r2SCAN+rVV10 predicts that CrGe2 (space group I4/mmm) (partner: GaN(10-10), face: (0 0 1)) has a work of adhesion W_ad on GaN(10−10) (r2SCAN+rVV10) of 2.05 J/m^2, a wetting ratio W_ad/2γ with GaN(10−10) (r²SCAN+rVV10) of 0.62 and an interfacial energy with GaN(10−10) (r2SCAN+rVV10) of 1.68 J/m^2.
r2SCAN+rVV10 predicts that tetragonal CsN3(110) with a rhombohedral BaNiF6(11-20) overlayer has a work per unit area to separate the interface into two free surfaces of 0.389 J/m^2, a shortest nearest-neighbour distance across the interface of 2.88 angstrom and a dipole-induced potential shift at the interface of 3.51 eV.